Compound; Symmetry; System; Theory; Remark; Result
AgInGeS4; I-4; -; PBEsol; -; volume per atom 23.9 Å³/atom
Sc4TiO8; C2/m; -; rigid-ion Morse (force field); "doubtful: it relaxed to a cell whose proportions differ from the given one's by over 8%; without LO-TO splitting"; highest-frequency Γ mode without LO–TO splitting 852 cm^-1
La3RuZn2; P4/mmm; -; BEEF-vdW; -; lowest zone-centre optic mode frequency (negative when imaginary) 60.09 cm^-1
W2Co3Al; Cmmm; same cell size and shape as Ti2Co3Al; r²SCAN; -; lowest zone-centre optic mode frequency (negative when imaginary) 74.69 cm^-1
V2Al3; P4/m; same cell size and shape as Ti2Al3; LAK; -; DOS within ~0.2 eV of E_F 0.657 states/eV per atom
InAl3P2Sb2; Cm; +2% biaxial strain in the (001) plane; r²SCAN; without LO-TO splitting; highest-frequency Γ mode without LO–TO splitting 406 cm^-1
SbS2; C2/m; -; r2SCAN+D3(BJ); -; enthalpy of formation -0.32 eV per atom
BaRuAs; P4/nmm; +1% biaxial strain in the (001) plane; r²SCAN; -; "a-axis lattice constant 4.241 Å; unit-cell parameter c 9.862 Å; theoretical density 5.867 g/cc; ⟨d_NN⟩ 2.760 Å; distance from ruthenium to the closest atom in its first coordination shell 2.448 Å; maximum first-shell Ru–neighbour separation r_max 2.448 Å"
ordered Cd0.75Zn0.25Se0.5Te0.5; P3m1; -; LDA; -; volume per atom 28.7 Å³/atom
Rb2LiAlF6; P-3m1; biaxial ε_∥ = -3%, (11-20) plane; PBEsol; without LO-TO splitting; highest-frequency Γ mode without LO–TO splitting 729 cm^-1
Zr3Sn2S5Se5; P3m1; -; r2SCAN+D3(BJ); -; "theoretical density 4.859 g/cc; ⟨d_NN⟩ 2.621 Å; a-axis lattice constant 3.733 Å; unit-cell parameter c 30.20 Å; ⟨d⟩ from the Zr site to its 6 NNs 2.628 Å"
InPdF3; Pm-3m; -; PBEsol; -; ω_max(Γ) of the simulation cell 449.5 cm^-1